DFT (PBE) gives tetragonal NiCuIn4 (I422) (remark: doubtful: the k-mesh, or the interpolation on it, may be too coarse) a density of states within about 0.2 eV of the Fermi energy of 0.473 states/eV per atom.

DFT (PBEsol) predicts that trigonal SbTaS4 (P3m1) has a density of states within about 0.2 eV of the Fermi energy of 0.533 states/eV per atom.

BLYP gives rhombohedral HfV4C2N3 (R3m) (at 8 GPa) a density of states within about 0.2 eV of the Fermi energy of 0.605 states/eV per atom.

DFT (PBEsol) gives MoP (P-6m2) a density of states within about 0.2 eV of the Fermi energy of 0.385 states/eV per atom, a Fermi-surface average of vF of 6.294 10⁵ m/s, a Drude plasma energy ħω_p averaged over directions of 5.546 eV, a Drude plasma frequency for light polarized in the basal plane of 5.250 eV, a Drude plasma frequency for light polarized along c of 6.096 eV and a direction-averaged ρλ of 11.06 10⁻¹⁶ Ω m².